Computed values

Within DFT (LDA), Pt$_{5}$Ir (#10) is found to have a volume of 14.6 Å³ per atom.

SrGa4O7 (C2/c) was studied in DFT-r2SCAN, where its formation energy equals -2.30 eV per atom.

Within DFT-r2SCAN, HgMgNa$_{2}$F$_{6}$ (#146) (under uniaxial strain of -1% in the [1$\bar{1}$00] direction) is found to have a mean transverse strain of 0.392 %.

Within r2SCAN+SOC, TlKH$_{2}$F$_{4}$ (#97) is found to have a hole mass (harmonic mean over directions) of 0.983 m_e.